MoTi4 (P21/m, monoclinic); r2SCAN+SOC; DOS within ~0.2 eV of EF 1.175 states/eV per atom
Au2AgAl (P4/mmm); SOGGA; DOS within ~0.2 eV of EF 0.265 states/eV per atom
Cu4Sn2Sr (I4/mcm, tetragonal), (101) surface, 8.4 Å film; PBEsol; DOS within ~0.2 eV of EF 0.404 states/eV per atom
Co3Fe (R-3m, rhombohedral), (11-20) surface, 3.7 Å film; HISS; DOS within ~0.2 eV of EF 0.126 states/eV per atom; spin polarisation near the Fermi level 76.10 %; maximum atom-resolved spin moment 3.358 μ_B